Calculated properties

Zr6C5 in C2/m | DFT-r2SCAN | work of adhesion on sapphire(0001) (r2SCAN): 1.85 J m⁻² | r2SCAN interface energy with α-Al2O3(0001): 2.56 J m⁻² | r2SCAN adhesion-to-cohesion ratio on (0001) sapphire: 0.37